crystal  system  theory  lowest Wiberg bond order from Ce to the ligand's O  highest Wiberg bond order from Ce to the ligand's O  lowest Wiberg bond order from Ce to water  highest Wiberg bond order from Ce to water
aqueous [Ce(NO2)(H2O)7]²⁺  distorted capped square antiprismatic, doublet, ligand bound by 2 O; ligand, in any protonation state: nitrite  ωB97M-V/SMD//B3LYP-D4 with no outer waters  0.26  0.29  0.29  0.31